{"formula": "Mn2Rh3As", "sg": "P-3m1", "xc": "r2SCAN", "largest atomic moment [μB]": 4.01, "magnetisation [T]": 1.38, "size of the spin polarisation at Fermi level [%]": 95, "lead of parallel spins over the best other order [meV per magnetic atom]": 45.9}
{"formula": "CaFe2S4", "sg": "C2/c", "xc": "r2SCAN", "net magnetic moment [μB/atom]": 0.00}
{"formula": "CuMn2Sb2O6(OH)4", "sg": "P2_1/c", "xc": "PBE0", "computed least direct gap [eV]": 3.28, "density [g/cm³]": 5.30}
{"formula": "ScCoGe", "sg": "Pnma", "xc": "r2SCAN", "density [g/cm³]": 6.45}
{"formula": "CsAuCl2", "sg": "I4/mcm", "xc": "r2SCAN", "electronic permittivity by r2SCAN": 2.98}
{"formula": "Ba5Mg2Th2O11", "sg": "I4/mmm", "xc": "r2SCAN", "formation energy [eV/atom]": -3.23}
{"formula": "PdCl2 (palladium(II) chloride)", "sg": "C2/m", "xc": "G0W0@r2SCAN (with r2SCAN's spin-orbit coupling added)", "computed least direct gap by G0W0 with spin-orbit coupling [eV]": 2.97, "computed excess of the least direct gap over the band gap by G0W0 with spin-orbit coupling [eV]": 0.48}
{"formula": "ordered Rb1.5K0.5Se", "sg": "P2_1/m", "xc": "r2SCAN+rVV10", "volume [Å³/atom]": 36.4}